Formula	Case	Method	Remark	Si 2p3/2 BE (vs. E_vac of the adsorbate-free surface, one-point calibration to experiment) [eV]	Si 2p3/2 BE shift from the substrate signal [eV]
Si(100)-(2×1) with the dangling bond of every dimer atom saturated by one Cl	surface Si atom (bonded to 3 Si, and to F of the adsorbate; 3.2 Å below the adsorbate-free surface's top heavy atom) beside reacted NF3 (split into N (on Si) and 3 × F (on Si)), surface concentration Γ = 0.85 nm⁻²	PBEsol ΔSCF on r²SCAN+rVV10 geometries	other products may be lower	106.06	1.05